Simulation summary

Task: estimate the DFT-PBEsol result for Al2 Nb1 O8 Ta1 (Cm) (+3.6% (001) biaxial strain).
Answer: d_max from Ta to its first coordination shell 2.210 Å and ε⊥ (normal to the (001) plane) -1.882 %

Q: What does DFT-r2SCAN give for As1 Li1 Mn1 O5 (P-1)?
A: The net magnetization is 0.37 μB/atom.